Formula, Space group, Method, ρ × λ (worst axis) [×10⁻¹⁶ Ω m²]
Mg2Ir3PdSn4, P-4m2, r2SCAN meta-GGA, 29.0
CaPdAs2, Cmcm, r2SCAN meta-GGA, 42.7